Calculated properties

| Compound | Symmetry | System | measured | Method | Remark | Electron work function [eV] |
|---|---|---|---|---|---|---|
| tetragonal Hf2RuTa | P4/mmm, no. 123 | (110)-oriented surface, 9.1 Å thick film | - | DFT (PBEsol) | - | 4.3 |
| BCsH4 | - | (001) film, slab thickness of about 14 Å, indexed in the ordered cell, H atoms nearest the surface replaced with Br | - | DFT (PBEsol) | - | 2.3 |
| rhombohedral Cu6Pt | R-3, no. 148 | (10-11)-oriented surface, 12.9 Å thick film | - | DFT (PBEsol) | - | 4.5 |
| monoclinic Pd2Pt4V | C2/m, no. 12 | (110)-oriented surface, 7.0 Å thick film | - | optPBE-vdW | - | 5.3 |
| monoclinic AsMo2S2 | P2_1/m, no. 11 | (010)-oriented surface, 7.9 Å thick film | - | r2SCAN meta-GGA | - | 4.5 |
| rhombohedral Al2NiSr | R-3m, no. 166 | (11-20)-oriented surface, 10.4 Å thick film | - | HSE06 hybrid DFT | - | 3.6 |
| TaCrAlC | - | (10-10) film, about 8 Å thick (on the ordered crystal's own axes), with Ti for the outermost Al | - | DFT (PBEsol) | doubtful | 4.1 |
| tetragonal BaCa3Sr2 | P4/mmm, no. 123 | (110)-oriented surface, 13.0 Å thick film | - | r2SCAN meta-GGA | doubtful: the cells may differ in a second way, such as a distortion that only some of them made, so their differences needn't come from the stated change | 2.6 |
| LuSn2 | Cmcm | (001) surface, 4.3 Å film | - | HSE06 hybrid DFT | - | 3.6 |
| BaCaGe | Pnma | (100) surface, 8.5 Å film | - | r2SCAN meta-GGA | - | 3.5 |
| tetragonal Pd2Ti | I4/mmm, no. 139 | (001)-oriented surface, 12.9 Å thick film | - | HISS | - | 4.6 |
| hexagonal Ag3CuIn3 | P6_3/mmc, no. 194 | (10-10)-oriented surface, 14.4 Å thick film | - | HSE06 hybrid DFT | - | 4.0 |
| orthorhombic AlPd2 | Pnma, no. 62 | (001)-oriented surface, 3.9 Å thick film | - | HSE03 | doubtful | 4.5 |
| Heusler ScPd2Al | Fm-3m | (110) surface, 8.9 Å film | - | vdW-DF-cx | - | 3.7 |
| orthorhombic AlHfRh | Pnma, no. 62 | (010)-oriented surface, 8.5 Å thick film | - | vdW-DF3-opt1 | - | 4.6 |
| hexagonal Ga2Ir | P-62m, no. 189 | (10-10)-oriented surface, 18.4 Å thick film | - | r²SCAN+SOC | - | 4.8 |
| tetragonal Ga2LaY | P4/mmm, no. 123 | (110)-oriented surface, 15.3 Å thick film | - | HSE06 hybrid DFT | - | 3.2 |
| ScZr2Zn6 | P6/mmm | (10-10) surface, 6.4 Å film | - | r²SCAN+rVV10 | - | 4.4 |
| MoTa6 | - | (10-11) film, thickness ≈ 8 Å, indexed as {653} in the underlying cubic cell, Hf substituted for the outermost Ta | - | vdW-DF2 | - | 3.3 |
| monoclinic Al4CoCu5 | C2/m, no. 12 | (010)-oriented surface, 7.9 Å thick film | - | DFT (PBEsol) | - | 4.7 |
| In2Rh2Sn | - | (10-10) film, slab thickness of about 8 Å, indexed in the ordered cell, In atoms nearest the surface replaced with Al | - | HSEsol+SOC | doubtful | 4.6 |
| Ru2AlSi | P4/mmm | (110) surface, 4.1 Å film | - | DFT (PBEsol) | - | 4.9 |
| CoNi4Cu5 | C2/m | (100) surface, 12.4 Å film | - | DFT (PBEsol) | - | 4.6 |
| tetragonal Au3Pd4Sn | I4/mmm, no. 139 | (100)-oriented surface, 8.4 Å thick film | - | HSE12s | - | 4.9 |
| Ba7CaSr4 | - | (10-10) film, slab thickness of about 12 Å, indexed in the ordered cell, Ba atoms nearest the surface replaced with Eu | - | DFT (PBEsol) | doubtful: the cells may differ in a second way, such as a distortion that only some of them made, so their differences needn't come from the stated change | 2.7 |
| monoclinic Ir5Mo | C2/m, no. 12 | (010)-oriented surface, 7.7 Å thick film | - | r²SCAN+SOC | - | 5.2 |
| monoclinic B2NiRh3 | C2/m, no. 12 | (100)-oriented surface, 16.4 Å thick film | - | HSE06 hybrid DFT | - | 4.9 |
| tetragonal AlZn3 | P4/mmm, no. 123 | (110)-oriented surface, 9.8 Å thick film | - | DFT (PBEsol) | doubtful | 4.6 |
| tetragonal AsScTe | P4/nmm, no. 129 | (100)-oriented surface, 5.8 Å thick film | - | DFT-LDA | - | 4.8 |
| tetragonal GaSb | I-4m2, no. 119 | (100)-oriented surface, 13.6 Å thick film | GaSb (F-43m): work function = 4 eV (single crystal, (100) face, p-type) | HSE06 hybrid DFT | - | 4.3 |
| rhombohedral Fe2Ir3 | R-3m, no. 166 | (10-11)-oriented surface, 6.9 Å thick film | - | DFT (PBEsol) | - | 5.0 |
| orthorhombic MoW2 | Cmcm, no. 63 | (001)-oriented surface, 4.5 Å thick film | - | DFT-LDA | - | 4.5 |